Simulation summary

According to r²SCAN, Zr2TiB6 [Pbam] has a formation enthalpy of -0.9 eV atom⁻¹.